Computed values

## WCrO6 [P4/nmm, no. 129], constrained to the WMoO6 lattice
r2SCAN meta-GGA results
density of states within about 0.4 eV of the Fermi energy: 0.153 states/eV per atom

## CoIn2 [Fddd, no. 70], P = 7.5 GPa
DFT (PBEsol) results
density of states within about 0.4 eV of the Fermi energy: 0.882 states/eV per atom

## C12H36Br2P4Tc [I-42m, no. 121], P = 3 GPa
rev-vdW-DF2 results
density of states within about 0.4 eV of the Fermi energy: 0.062 states/eV per atom
spin polarization near the Fermi level: -65.48 %
highest spin moment of any atom: 0.767 μB

## Ba8Cu3Au3Zn2 [Fmm2], Fmm2 order with 25% unlike pairs
HSE06 hybrid DFT results
density of states within about 0.4 eV of the Fermi energy: 0.617 states/eV per atom

## Fe6CoPt2Ni3 [P4mm, no. 99]
r2SCAN meta-GGA results
density of states within about 0.4 eV of the Fermi energy: 0.663 states/eV per atom
spin polarization near the Fermi level: -56.11 %
highest spin moment of any atom: 3.092 μB

## FeIr2Zn [P4/mmm], +3% biaxial strain in the (001) plane
WC results
density of states within about 0.4 eV of the Fermi energy: 0.826 states/eV per atom
highest spin moment of any atom: 2.608 μB

## Au8Ag2InGa [C2/m], Immm order
r2SCAN meta-GGA results
density of states within about 0.4 eV of the Fermi energy: 0.283 states/eV per atom

## Mo4ZrSTe9 [Cm, no. 8]
rVV10 results
density of states within about 0.4 eV of the Fermi energy: 0.407 states/eV per atom

## TaVS5 [P-1, no. 2]
DFT (PBEsol) results
density of states within about 0.4 eV of the Fermi energy: 0.514 states/eV per atom

## UGeO4 [I4_1/amd, no. 141]
EV93 results
remark: doubtful
density of states within about 0.4 eV of the Fermi energy: 0.567 states/eV per atom
spin polarization near the Fermi level: 99.36 %

## La4Pd3Rh [P-1], P1 order with 50% unlike pairs
HSE06 hybrid DFT results
density of states within about 0.4 eV of the Fermi energy: 0.600 states/eV per atom

## B6N5Sb [Cm, no. 8]
DFT (PBEsol) results
density of states within about 0.4 eV of the Fermi energy: 0.153 states/eV per atom